Simulation summary

Compound	Symmetry	Case	Theory	Remark	Result
amorphous HfO2 with 6.7 OH per nm²	-	O atom (bonded to C, and to Hf of the surface) of intact adsorbed HCOOH, coverage 0.84 per nm²	r2SCAN on r2SCAN+rVV10 geometries	one small patch, and a learned potential made the glass; at best metastable, as a reacted form is lower; less sure, as electrons probably drifted into a level that the hole pulls down	Bader charge of O with the core hole (hole charge included) -0.70 e; increase in the adsorbate's Bader electron population with the core hole (an overestimate of the charge transfer) 0.17
α-alumina	R-3c, no. 167	carbon atom occupying an aluminum lattice site next to a carbon atom occupying an aluminum lattice site (CAl–CAl), defect charge of -2	r2SCAN	leaves out electrons in basins with no nucleus	2-atom average of the O net atomic charge (Bader) at 1.7 Å from the defect center -1.45 e; 2-atom average of the O net atomic charge (Bader) at 1.9 Å from the defect center -1.43 e; 2-atom average of the O net atomic charge (Bader) at 2.7 Å from the defect center -1.64 e; 2-atom average of the Al net atomic charge (Bader) at 2.8 Å from the defect center 2.51 e; 2-atom average of the O net atomic charge (Bader) at 3.0 Å from the defect center -1.64 e; 2-atom average of the O net atomic charge (Bader) at 3.2 Å from the defect center -1.63 e